At the PET-OMat-S (machine-learned potential) level, La2SbTe in P4/mmm shows a K0 of 55 GPa.
At the PBEsol level, In7AlSb8 in R3m shows a K0 of 44 GPa.
At the PBEsol level, ZnNi4La2Ge3 in P-4m2 shows a K0 of 123 GPa.
At the PBEsol level, AgNaSn2Br6 in R3 shows a K0 of 21 GPa.
At the rev-vdW-DF2 level, SnHfTe4 in C2/m shows a K0 of 29 GPa.
At the Stillinger-Weber (force field) level, Hg2CdSSe2 in Cmc21 shows a K0 of 56 GPa.
At the PBEsol level, Cu3Ir in P-6m2 shows a K0 of 213 GPa.
At the PBEsol level, BeCd2Zn2Te5 in R3m shows a K0 of 47 GPa.
At the PBEsol level, TiZrSi in I4/mmm shows a K0 of 141 GPa.
At the PBEsol level, Pb3Ge5 in Pmm2 shows a K0 of 46 GPa.
According to PBEsol, Ru5TiSi4 in P4/mmm has a K0 of 267 GPa.
At the EAM (force field) level, NiCo2Zr2 in Immm shows a K0 of 145 GPa.
According to PBEsol, PdMoTiHf in P4mm has a K0 of 173 GPa.
According to LDA, Cd3GeI8 in R-3m has a K0 of 19 GPa.
At the HSE06+D3(BJ) level, ordered WSe0.75S0.75Te0.5 in P1 shows a K0 of 72 GPa.
According to SevenNet-0 (machine-learned potential), RbIrF6 in R-3m has a K0 of 15 GPa.